First-principles data

formula  system  theory  metastable transition level ε(+3/+4) measured from the VBM [eV]  metastable transition level ε(+2/+3) measured from the VBM [eV]  metastable transition level ε(+1/+2) measured from the VBM [eV]  metastable transition level ε(0/+1) measured from the VBM [eV]  metastable acceptor ionization energy (−1/0) [eV]
baddeleyite-type hafnia  N substituting for O  r2SCAN meta-GGA  0.51  0.35  1.09  0.80  0.89